DFT results

α-ditantalum carbide
functional: DFT-HSE06
density of states within about 0.2 eV of the Fermi level: 0.210 states/eV per atom
mean Fermi velocity: 5.091 10⁵ m/s

Mg₂Hf₂Nb (I4/mmm, tetragonal)
functional: DFT-r2SCAN
density of states within about 0.2 eV of the Fermi level: 0.605 states/eV per atom

NbAu₂Zn (Fm3̄m, cubic)
functional: LAK
density of states within about 0.2 eV of the Fermi level: 0.529 states/eV per atom
mean Fermi velocity: 4.265 10⁵ m/s

Ir₇Sn (Fm3̄m, cubic)
functional: DFT-PBEsol
remark: doubtful
density of states within about 0.2 eV of the Fermi level: 0.732 states/eV per atom

ordered Ta₀.₇₅Nb₀.₂₅C (Fmm2, orthorhombic), cell parameters taken from NbW₃C₄
functional: DFT-PBEsol
density of states within about 0.2 eV of the Fermi level: 0.715 states/eV per atom

tungsten diphosphide (WP₂) (Cmc2₁, orthorhombic)
functional: TM
density of states within about 0.2 eV of the Fermi level: 0.180 states/eV per atom

Ni2CuAl5 (Imm2), on the lattice of Ni2AgAl5
functional: AM05
density of states within about 0.2 eV of the Fermi level: 0.435 states/eV per atom

platinum monogermanide (PtGe) (P6₃/mmc, hexagonal)
functional: TM
remark: doubtful: the cell isn't fully relaxed
density of states within about 0.2 eV of the Fermi level: 0.418 states/eV per atom
mean Fermi velocity: 8.667 10⁵ m/s

TaCo₂ (Fd3̄m, cubic), cell parameters taken from PuCo₂
functional: DFT (LDA)
density of states within about 0.2 eV of the Fermi level: 1.603 states/eV per atom
spin polarisation near the Fermi level: -21.84 %
largest spin moment on one atom: 0.386 μB

Co2Se (Cmcm)
functional: rev-vdW-DF2
density of states within about 0.2 eV of the Fermi level: 0.876 states/eV per atom
spin polarisation near the Fermi level: 17.38 %
largest spin moment on one atom: 1.162 μB
magnetocrystalline anisotropy (positive for an easy axis): 0.179 meV/atom
magnetocrystalline anisotropy per volume (positive for an easy axis): 1.886 MJ/m³
orbital moment of the most magnetic element: 0.045 μB

Dy₂CuGa (P4/mmm, tetragonal), uniaxially strained by -1.5% along [001]
functional: PBEsol+SOC
remark: not the ground state
density of states within about 0.2 eV of the Fermi level: 3.997 states/eV per atom
largest spin moment on one atom: 4.508 μB
largest orbital moment on one atom, in size: 3.245 μB

Ta₄Re (I4/m, tetragonal)
functional: LDA (VWN)
density of states within about 0.2 eV of the Fermi level: 0.812 states/eV per atom

ScPt₃Ge (P4mm, tetragonal)
functional: r²SCAN+rVV10
density of states within about 0.2 eV of the Fermi level: 0.361 states/eV per atom

CuSnSb₂ (I4̄2d, tetragonal), biaxial ε∥ = +0.75%, (001) plane
functional: DFT (LDA)
density of states within about 0.2 eV of the Fermi level: 0.518 states/eV per atom

ordered Ge₀.₈Si₀.₂C (Cm, monoclinic), uniaxially strained by +1% along [010]
functional: DFT-PBEsol
remark: doubtful
density of states within about 0.2 eV of the Fermi level: 0.123 states/eV per atom

InBiS₂ (P2/c, monoclinic)
functional: DFT-PBEsol
density of states within about 0.2 eV of the Fermi level: 0.164 states/eV per atom